Calculated properties

compound; system; functional; remark; core-level C 1s binding-energy shift (relative to C bonded to H and 2 C in gaseous PhSH, a mean over 5 such atoms) [eV]; initial-state part of the C 1s shift (relative to C bonded to H and 2 C in gaseous PhSH, a mean over 5 such atoms) [eV]; final-state (screening) part of the C 1s shift (relative to C bonded to H and 2 C in gaseous PhSH, a mean over 5 such atoms) [eV]
amorphous SiO2 after drying, with 1.4 free OH/nm² and exposed, strained Si centers; "C atom (bonded to H and 2 C; one of 5 alike) of intact adsorbed PhSH, surface concentration Γ = 0.69 nm⁻²"; r2SCAN ΔSCF on r2SCAN+rVV10 geometries; "not checked against measurements; one small patch, and a learned potential made the glass; the surface is metastable, as it has a lower form"; 0.51; 1.14; -0.63